C2SV4Zn [P-6m2, hexagonal], (11-20) slab, slab thickness = 6.0 Å by r2SCAN+D3(BJ)-ATM -> surface energy 2.63 J m⁻²
Au2Zn3Sn2 [P63/mmc], Cu substituting for Au (11-fold site), 1 in 12 by r2SCAN+SOC -> D(E) averaged from about 0.4 eV below to about 0.4 eV above EF 0.310 states/eV per atom
orthorhombic hafnium molybdate by GGA-PBEsol -> conduction-band effective mass 0.90 m_0
Mo2NbNi2Ti7 [I4mm, tetragonal] by HSE -> ΔHf -0.06 eV/atom